crystal, symmetry, case, functional, mean distance to the nearest neighbour [Å], distance between the film's outermost nuclei [Å], shortest distance between two atoms [Å]
Al3CuPt(11-20) slab, "P3m1, No. 156", thickness t = 6.4 Å, GGA-PBE, 2.503, 4.442, 2.464